First-principles data

Crystal, Symmetry, System, Theory, Remark, Result
reaction Mo(N(CH3)2)3(NH3)* → Mo(N(CH3)2)2(NH3)* + N(CH3)2* on Mo/N-terminated β-Mo2N(001), -, -, rev-vdW-DF2, this method puts whole depositions too far uphill, ΔEr (each adsorbed species calculated separately) -0.90 eV
zinc blende SiGe, "F-43m, No. 216", "complex of a silicon monovacancy and boron at the germanium position, alloy with ordered site occupancy, spin-only moment 2 μ_B at charge state -1, 1 μ_B at charge state -2", HSE06, the spin is unsure; the pair isn't bound at some charges; such values missed their lab check, "E_rel (q = -1, from the q = -2 geometry) 0.17 eV; Huang–Rhys factor in charge state -1, starting from the geometry of charge state -2 12; effective phonon energy ħΩ in charge state -1, along the -1/-2 configuration coordinate 14 meV; E_rel (q = -2, from the q = -1 geometry) 0.15 eV; Huang–Rhys factor in charge state -2, starting from the geometry of charge state -1 11; effective phonon energy ħΩ in charge state -2, along the -1/-2 configuration coordinate 13 meV"
an adlayer of cod on Cu(111), -, "0.9 nm² cell, cod: 1,5-cyclooctadiene", RPBE//rev-vdW-DF2, "not checked against measurements; at best metastable in rev-vdW-DF2; a forced packing, past saturation", mean adsorption energy per adsorbate at 4.4 per nm² (negative values mean binding) 3.99 eV
SiC on Si-terminated NbSi2(10-12), -, -, rev-vdW-DF2, this method missed its lab check, "E_form (ref. CH4(g), SiH4(g), H2(g)) 0.55 eV"
wurtzite AlN, P63mc, "Y on Al's site next to a vacancy of Al, net spin 2 μB at charge -1 and 1 μB at charge -2, in a metastable form at charge -1", r2SCAN, "from an extrapolated curve; such barriers missed their lab check, and real ones can be far lower", "height of the crossing point above the initial-state minimum in the configuration coordinate diagram, hole capture at q = -2 1.10 eV"
bare (0001) face of ruthenium, -, "reaction TiCl4 → TiCl4* (between the inhibitors) at a full inhibitor layer of butanethiol (bound by BuSH → C4H9S* + ½ H2; 5.7 per nm²), less one molecule per cell,, surface cell area 1.57 nm², p = 10 Pa", transition-state theory on optB88-vdW//r2SCAN+rVV10, "not checked against measurements; each molecule is taken to wait as the bound ion; from a constrained structure, not a true saddle; the adsorbed precursor is ionized, so this holds only at about one per cell; the inhibitors move aside, over an unknown barrier; the top may be a constrained point on the way into the layer; with estimated vibrations", "Arrhenius activation energy of the reaction from the adsorbed state at 250 °C 0.76 eV; log k (base 10, k in s⁻¹) for the surface reaction from the adsorbed state at 250 °C 4.8"
fragmentation of gaseous GeH(GeH3) into GeH and GeH3⁻ upon electron capture, -, -, PBE0-D3(BJ)//ωB97X-D3(BJ), not checked against measurements, thermodynamic energy threshold E_thr at 0 K 0.76 eV
"hydroxylated monoclinic HfO2(-111), with 2.3 terminal OH and 2.3 bridging OH per nm²", -, "C atom (in C4H10O3P; bonded to 2 H, C and P) of reacted BuPO3H2 (split into C4H10O3P (on Hf) and H (on O)), coverage 0.76 per nm²", HSE06 ΔSCF on r2SCAN+rVV10 geometries, not checked against measurements; other products may be lower, "core-level C 1s binding-energy shift (relative to C bonded to 2 H, C and P in gaseous BuPO3H2) -0.58 eV"
clean Si(001)-2×1 with rebonded SB steps, -, "reaction Si2H6(g) → Si2H5* + H* (dissociative adsorption) at the two atoms of the upper terrace's last dimer (bare Si and bare Si), 4.73 nm² cell", HSE06-D3(BJ)//r2SCAN+rVV10, "r2SCAN+rVV10 missed its lab check on barriers; the steps were kept buckled, though a level form with spins is lower in some methods", "Ea (relative to the adsorbed state) 0.34 eV; apparent barrier referenced to separated reactants -0.49 eV; reverse activation energy 2.06 eV; maximum uphill energy along the reaction pathway, from any state to any later one 0.34 eV"
β-Si3N4 (0001) with surface densities of 6.0 nm⁻² for NH2 and 6.0 nm⁻² for NH, -, "Hf atom (bonded to 4 O, and to N of the surface) of intact adsorbed Hf(OMe)4, surface concentration Γ = 0.67 nm⁻²", PBEsol ΔSCF on r2SCAN+rVV10 geometries, not checked against measurements; less sure for a transition metal in a compound, core-level Hf 4f7/2 binding-energy shift (relative to Hf bonded to 4 O in gaseous Hf(OMe)4) -1.35 eV
GaEt3 adsorbed on bare InP(110), -, 0.68 intact molecules per nm², RPBE-D3//r2SCAN+rVV10, the same calculation in r2SCAN+rVV10 missed its lab check, Ead (negative values indicate attraction to the surface) -1.18 eV
the reaction SiH3SiH2SiH2* → SiH3SiH2* + SiH2* on Si-terminated tetragonal MoSi2(112), -, -, RPBE//rev-vdW-DF2, not checked against measurements, ΔEr (each adsorbed species calculated separately) -0.42 eV
amorphous ternary oxide containing indium and gallium in a mole ratio of 1 to 5, -, "Ga atom (bonded to 4 O; 3.42 Å from the defect) at interstitial H (charge -1; as H on metal; nearest metals Ga at 1.6 Å, Ga at 2.6 Å, Ga at 3.1 Å, Ga at 3.2 Å and Ga at 3.3 Å)", HSE06 on r2SCAN geometries, "such values missed their lab check; a learned potential made the glass; usually not the lowest form at this charge; the sign means little, as η is near 1", ⁷¹Ga quadrupolar coupling constant C_Q 21.1 MHz
ZrO2 in the polar orthorhombic Pca2_1 phase, -, "(001) film, biaxial strain ε = -1%, uniform switching, oxygen passing through the cation planes via the Pbcm structure", HSE06 on r2SCAN+rVV10 geometries, not checked against measurements, energy barrier for polarization reversal 160.7 meV per formula unit
fluorine atom adsorbed on the clean (100) facet of NiO, -, at an adsorbate coverage of 0.73 per square nanometre, r2SCAN+rVV10, "not checked against measurements; the gap nearly closes, so it's sensitive to the cell and method; no Hubbard U", Ead (negative values indicate attraction to the surface) -2.93 eV; ΔE_ads relative to ½ F2(g) -2.07 eV
Sn5Rh6B2, "P-62m, No. 189", crystal structure from r2SCAN, r2SCAN + Boltzmann transport with a constant mean free path, not checked against measurements, "transverse orbital magnetoresistance Δρ/ρ at Bλ = 100 T nm (averaged over three axes) 3.6 %; transverse orbital magnetoresistance Δρ/ρ at Bλ = 1000 T nm (averaged over three axes) 81 %; relative resistivity change from orbital motion in a longitudinal magnetic field, averaged over three axes at Bℓ = 100 T nm 1.9 %; relative resistivity change from orbital motion in a longitudinal magnetic field, averaged over three axes at Bℓ = 1000 T nm 19 %"
BCl3 on fluorinated bixbyite In2O3(111) (3.4 bridging F/nm²), -, 0.56 intact molecules per nm², r2SCAN+rVV10, not checked against measurements, Ead (negative values indicate attraction to the surface) -2.27 eV
gas-phase dissociative ionization e⁻ + Sn(acac) → Sn + acac⁺ (rearranged) + 2 e⁻, -, acac: acetylacetonato, B2GP-PLYP-D3(BJ)//ωB97X-D3(BJ), not checked against measurements; an atom's spin-orbit lowering may be too small, thermodynamic energy threshold E_thr at 0 K 12.04 eV
antipolar orthorhombic (Pbca) HfO2 with Al on 12.5% of the cation sites and F on 6.25% of the anion sites, -, "stress-free, one quasi-random Hf28Al4O60F4 cell", LDA, not checked against measurements, calculated band gap (counting any defect levels) 4.11 eV
SiH3N(CH3)2(ads) on Mo(321), -, -, detailed balance with unit sticking on rev-vdW-DF2, "this method missed its lab check on binding energies; some starts fell apart, so it may be short-lived", "desorption rate constant at 200 °C, log10(k/s⁻¹) -13.0; desorption rate constant at 300 °C, log10(k/s⁻¹) -7.4; desorption rate constant at 400 °C, log10(k/s⁻¹) -3.5"
"CH4/fluorinated β-Ga2O3(010) (F_t 2.9 nm⁻², F_br 8.7 nm⁻²)", -, 0.73 intact molecules per nm², ωB97M-V//r2SCAN+rVV10, "not checked against measurements; the surface is metastable, as it has a lower form", Ead (negative values indicate attraction to the surface) -0.27 eV
adsorbed Ag cluster of size n = 5 on Al(111), -, without surface reaction, RPBE, the same calculation in r2SCAN+rVV10 missed its lab check, energy of the heaped or upright form less the flat-lying form 0.39 eV
excess Sc atom in non-crystalline Al2O3, -, average of the lowest-energy sites of the cells, r2SCAN, not checked against measurements; a learned potential made the glass; charge or spin leaves the guest in some cells, (+3/+1) CTL above the VBM 3.28 eV; (+1/0) CTL above the VBM 4.33 eV
amorphous TiO2 with 4.1×10¹⁴ OH/cm², -, "reaction Hf(OtBu)4 → Hf(OtBu)3* + OtBu* (Hf(OtBu)4 = tetrakis(tert-butoxo)hafnium), surface cell area 1.46 nm², p = 10 Pa", transition-state theory on HSE06-D3(BJ)//r2SCAN+rVV10, "r2SCAN+rVV10 missed its lab check on sticking probabilities; crowded by its periodic images; one patch of a glass that a learned potential made; the product can fall back, so it assumes a further step that takes 1 s; the product is barely a minimum", "lg(r_net / s⁻¹) per site, competing pathways excluded, T = 150 °C -2.7; lg(r_net / s⁻¹) per site, competing pathways excluded, T = 250 °C -2.0; lg(r_net / s⁻¹) per site, competing pathways excluded, T = 350 °C -1.5; lg(r_net / s⁻¹) per site, competing pathways excluded, T = 450 °C -1.6"